Simulation summary

bare (110) face of tungsten, reaction Hf(NMe2)4 → Hf(NMe2)3* + NMe2* (Hf(NMe2)4 = tetrakis(dimethylamido)hafnium) at a full inhibitor layer of HCOOH (bound by HCOOH → CHO2* + ½ H2; 7.4 per nm²), less one molecule per cell,, supercell area of 1.48 nm²; r²SCAN+rVV10 (remark: the inhibitors move aside, over an unknown barrier); q_Bader of the reacting W atom at the transition state: 0.11 e; q_Bader of the reacting Hf atom at the transition state: 2.58 e; q_Bader of the reacting N atom at the transition state: -1.20 e